Crystal; Space group; Theory; Remark; Formation energy [eV/atom]
TiNb3Pd8; Immm; r²SCAN+SOC; doubtful: it includes the strain energy of another functional's geometry; -0.47